Computed values

We ran DD-RSH-CAM with spin-orbit coupling on GaBe2CuTe4 [#82] and found that its calculated excess of the least direct gap over the band gap by DD-RSH-CAM is 0.28 eV.
We ran DD-RSH-CAM with spin-orbit coupling on GaBeAsTe [#31] and found that its calculated excess of the least direct gap over the band gap by DD-RSH-CAM is 0.00 eV.
We ran DD-RSH-CAM with spin-orbit coupling on PbCa3S4 [#139] and found that its calculated excess of the least direct gap over the band gap by DD-RSH-CAM is 0.00 eV.
When ZnBe2O3 [Cmc21] is calculated with DD-RSH-CAM with spin-orbit coupling, the calculated excess of the least direct gap over the band gap by DD-RSH-CAM is 0.00 eV.
When 4H-ZnS is calculated with DD-RSH-CAM with spin-orbit coupling, the calculated excess of the least direct gap over the band gap by DD-RSH-CAM is 0.00 eV.
When spinel Al5CuS8 is calculated with DD-RSH-CAM with spin-orbit coupling, the calculated excess of the least direct gap over the band gap by DD-RSH-CAM is 0.00 eV.
When InBiO3 [#161] is calculated with DD-RSH-CAM with spin-orbit coupling, the calculated excess of the least direct gap over the band gap by DD-RSH-CAM is 0.15 eV.
When LaMg2NbN4 [Pmn21] is calculated with DD-RSH-CAM with spin-orbit coupling, the calculated excess of the least direct gap over the band gap by DD-RSH-CAM is 0.21 eV.
We ran DD-RSH-CAM with spin-orbit coupling on PdBe2O3 [#131] and found that its calculated excess of the least direct gap over the band gap by DD-RSH-CAM is 0.35 eV.
We ran DD-RSH-CAM with spin-orbit coupling on SrMgTe2O6 [#14] and found that its calculated excess of the least direct gap over the band gap by DD-RSH-CAM is 0.00 eV.
We ran DD-RSH-CAM with spin-orbit coupling on NbCuO3 [#161] and found that its calculated excess of the least direct gap over the band gap by DD-RSH-CAM is 0.02 eV.
We ran DD-RSH-CAM with spin-orbit coupling on Be2SeS [P-4m2] and found that its calculated excess of the least direct gap over the band gap by DD-RSH-CAM is 0.19 eV.
We ran DD-RSH-CAM with spin-orbit coupling on HP-Bi2O3 and found that its calculated excess of the least direct gap over the band gap by DD-RSH-CAM is 0.00 eV.
We ran DD-RSH-CAM on Be7SiN6 [#134] and found that its calculated excess of the least direct gap over the band gap by DD-RSH-CAM is 0.00 eV.
When Zn3Te2S [#36] is calculated with DD-RSH-CAM with spin-orbit coupling, the calculated excess of the least direct gap over the band gap by DD-RSH-CAM is 0.00 eV.
When Ga2ZnGeN4 [#121] is calculated with DD-RSH-CAM with spin-orbit coupling, the calculated excess of the least direct gap over the band gap by DD-RSH-CAM is 0.00 eV.
When Be8BAsSe2S6 [#156] is calculated with DD-RSH-CAM with spin-orbit coupling, the calculated excess of the least direct gap over the band gap by DD-RSH-CAM is 1.14 eV.
When AlZn2PSe2 [#36] is calculated with DD-RSH-CAM with spin-orbit coupling, the calculated excess of the least direct gap over the band gap by DD-RSH-CAM is 0.00 eV.
When Cs2Te2S [Cc] is calculated with DD-RSH-CAM with spin-orbit coupling, the calculated excess of the least direct gap over the band gap by DD-RSH-CAM is 0.04 eV.
When Au2HgO4 [#88] is calculated with DD-RSH-CAM with spin-orbit coupling, the calculated excess of the least direct gap over the band gap by DD-RSH-CAM is 0.00 eV.
We ran DD-RSH-CAM with spin-orbit coupling on AlBe2MgAgTe5 [#5] and found that its calculated excess of the least direct gap over the band gap by DD-RSH-CAM is 0.07 eV.
We ran DD-RSH-CAM with spin-orbit coupling on IrBO3 [#167] and found that its calculated excess of the least direct gap over the band gap by DD-RSH-CAM is 0.00 eV.
When rock-salt ZnO [#225] is calculated with DD-RSH-CAM with spin-orbit coupling, the calculated excess of the least direct gap over the band gap by DD-RSH-CAM is 0.88 eV.
When ordered CuAlTe1.5Se0.5 [#5] is calculated with DD-RSH-CAM with spin-orbit coupling, the calculated excess of the least direct gap over the band gap by DD-RSH-CAM is 0.00 eV.
We ran DD-RSH-CAM with spin-orbit coupling on Sr2Hf3O8 [C2/m] and found that its calculated excess of the least direct gap over the band gap by DD-RSH-CAM is 0.18 eV.
When Ga2MgGeN4 [#31] is calculated with DD-RSH-CAM with spin-orbit coupling, the calculated excess of the least direct gap over the band gap by DD-RSH-CAM is 0.00 eV.
We ran DD-RSH-CAM with spin-orbit coupling on HfScBiSrO6 [#7] and found that its calculated excess of the least direct gap over the band gap by DD-RSH-CAM is 0.35 eV.
When NbKTe2 [#194] is calculated with DD-RSH-CAM with spin-orbit coupling, the calculated excess of the least direct gap over the band gap by DD-RSH-CAM is 0.03 eV.
When Sr4Ge3O10 [#139] is calculated with DD-RSH-CAM with spin-orbit coupling, the calculated excess of the least direct gap over the band gap by DD-RSH-CAM is 0.55 eV.
We ran DD-RSH-CAM with spin-orbit coupling on PtSrH4 [#15] and found that its calculated excess of the least direct gap over the band gap by DD-RSH-CAM is 0.31 eV.
When MgGa3ZrN5 [R3m] is calculated with DD-RSH-CAM with spin-orbit coupling, the calculated excess of the least direct gap over the band gap by DD-RSH-CAM is 0.37 eV.
When CsGe2Br5 [#1] is calculated with DD-RSH-CAM with spin-orbit coupling, the calculated excess of the least direct gap over the band gap by DD-RSH-CAM is 0.01 eV.